Q: What does mBEEF give for a P-for-S substitution (site 1 of 3) in Nb$_{2}$PdS$_{6}$ in C2/m, no. 12 (1 in every 18 substituted)?
A: The N(E) within ~0.4 eV of E$_{F}$ is 0.149 states/eV per atom.

Task: estimate the r2SCAN+D3(BJ)+SOC result for CuGaPt$_{2}$Sr in I$\bar{4}$m2, no. 119.
Answer: N(E) within ~0.4 eV of E$_{F}$ 0.415 states/eV per atom